First-principles data

With r2SCAN+rVV10, we obtain for the band of the antisymmetric deformation of CH3 bonded to N (8 modes per cell) at the reacting site before the step N-Hf(NH2)(NMe2)2* + NH3 → N-Hf(NH2)2(NMe2)* + HNMe2 (earlier: Hf(NMe2)4 binds at N-H and loses NMe2 as HNMe2, then NH3 replaces the grafted group's NMe2 with NH2, releasing HNMe2) on β-Si3N4(0001) with surface densities of 6.0 nm⁻² for NH2 and 6.0 nm⁻² for NH (lateral cell size 1.5 nm²) (remark: not checked against measurements) an infrared intensity (per cell, field normal to the surface) of 9.2 km/mol.
With PBEsol, we obtain for the band of the Si-O stretch of OH bonded to Hf and Si (one mode per cell) at the reacting site after the step O-H* + HfBr4 → O-HfBr3* + HBr on low-cristobalite SiO2(101) (single-silanol coverage: 4.9 nm⁻²) (lateral cell size 1.6 nm²) (remark: not checked against measurements; the product may have lower forms; less sure, as it couples to atoms that were held) an infrared intensity (per cell, field normal to the surface) of 32 km/mol.
Calculations on the band of the skeletal bend at N bonded to two C and two Ru (mixed with the rock of CH3 bonded to N; symmetric Ru-N stretch of N bonded to two C and two Ru; the highest in wavenumber of 3 such; one mode per cell) at the reacting site before the step NMe2* → MeN=CH2* + H* (earlier: NMe2 is adsorbed alone) on bare Ru(0001) (1.0 nm² cell) with rev-vdW-DF2 (remark: not checked against measurements) yield an infrared intensity (per cell, field normal to the surface) of 0.1 km/mol.
With r2SCAN+rVV10, we obtain for the band of the scissor of CH2 bonded to C and N (mixed with the antisymmetric deformation of CH3 bonded to C; 3 modes per cell) at the reacting site after the step Si-H* + Hf(NEt2)4 → Si-Hf(NEt2)3* + HNEt2 on H-terminated Si(100)-(2×1) (one H per dimer atom) (lateral cell size 1.2 nm²) (remark: not checked against measurements; the product may have lower forms) an infrared intensity (per cell, field normal to the surface) of 1.6 km/mol.
With r2SCAN+rVV10, we obtain for the band of the Ir-O stretch of O bonded to Ir and Mo (2 modes per cell) at the reacting site after the step MoO2Cl2 → MoO2Cl* + Cl* on pristine Ir(111) (lateral cell size 1.0 nm²) (remark: not checked against measurements; the product may have lower forms) an infrared intensity (per cell, field normal to the surface) of 0.6 km/mol.
With PBEsol, we obtain for the band of the bend of OH bonded to Ga and In (the 4th highest in wavenumber of 4 such; one mode per cell) at the reacting site before the step O-H* + O-AlCl2* → (O)2AlCl* + HCl (earlier: AlCl3 monomer binds at O-H and loses Cl as HCl) on amorphous InGaZnO4 surface model (OH coverage = 6.9 nm⁻²) (lateral cell size 1.2 nm²) (remark: not checked against measurements; one small patch, and a learned potential made the glass; other bonds also changed, which the equation doesn't show; rough, from few k-points) an infrared intensity (per cell, summed over both in-plane directions) of 230 km/mol.
Calculations on the band of the bend of OH bonded to three La (mixed with the Hf-O stretch of O bonded to Hf and three La; skeletal bend at La bonded to eight O; the 2nd highest in wavenumber of 3 such; one mode per cell) at the reacting site after the step O-HfCl3* + H2O → O-HfCl2(OH)* + HCl (earlier: HfCl4 binds at O-H and loses Cl as HCl) on hydroxylated h-La2O3(0001) slab carrying 10.0 OH groups per nm² (lateral cell size 1.2 nm²) with PBEsol (remark: not checked against measurements; one of several forms of this termination; the product may have lower forms; less sure, as it couples to atoms that were held; rough, from few k-points) yield an infrared intensity (per cell, summed over both in-plane directions) of 240 km/mol.
With PBEsol, we obtain for the band of the rock of CH3 bonded to C (mixed with the C-C stretch of CH3 bonded to C; the 3rd highest in wavenumber of 8 such; 2 modes per cell) at the reacting site after the step SiH3(NiPr2) → SiH3* + NiPr2* on bare Mo(110) (1.1 nm² cell) (remark: not checked against measurements; the product may have lower forms) an infrared intensity (per cell, field normal to the surface) of 0.1 km/mol.
Calculations on the band of the Al-O stretch of OH bonded to two Al (one mode per cell) at the reacting site after the step O-SiMe3* + AlMe3 → O-AlMe2* + SiMe4 (earlier: SiMe3(NMe2) binds at O-H and loses NMe2 as HNMe2) on hydroxylated α-Al2O3(0001), with 15.3 bridging OH per nm² (1.4 nm² cell) with r2SCAN+rVV10 (remark: not checked against measurements; the product may have lower forms; less sure, as it couples to atoms that were held) yield an infrared intensity (per cell, field normal to the surface) of 24 km/mol.
Calculations on the band of the Hf-O stretch of OH bonded to Hf (one mode per cell) at the reacting site after the step O-H* + O-Hf(OH)3* → (O)2Hf(OH)2* + H2O (earlier: HfCl4 binds at O-H and loses Cl as HCl, then H2O replaces the grafted group's Cl with OH, releasing HCl (three times)) on hydroxylated m-HfO2(-111) with 2.3 terminal and 2.3 bridging OH groups per nm² (lateral cell size 1.3 nm²) with r2SCAN+rVV10 (remark: not checked against measurements; the product may have lower forms) yield an infrared intensity (per cell, field normal to the surface) of 120 km/mol.
Calculations on the band of the antisymmetric N-H stretch of weakly hydrogen-bonded NH2 bonded to Ga and Hf (one mode per cell) at the reacting site after the step N-H* + HfCl4 → N-HfCl3* + HCl on NH2/H-terminated GaN(10-10) (one NH2 on each surface Ga, one H on each surface N) (lateral cell size 1.0 nm²) with PBEsol (remark: not checked against measurements; the product may have lower forms) yield an infrared intensity (per cell, field normal to the surface) of 0.6 km/mol.